DFT results

Pd2AsTe, (11-20) film, about 8 Å thick by PBEsol → lattice constant a 5.610 Å, unit-cell parameter b 6.872 Å, average nearest-neighbour interatomic distance 2.540 Å, z$_{max}$ − z$_{min}$ of the atomic positions 6.444 Å
Pb3Sn2Se2Te3 [R3m], Cl substituting for Se (next to 6 Pb), 16.7% Cl by r2SCAN → lattice constant a 4.479 Å, cell length c 54.87 Å, average distance from the impurity site to the 6 nearest atoms 3.228 Å, relative change in volume per atom 0.841 %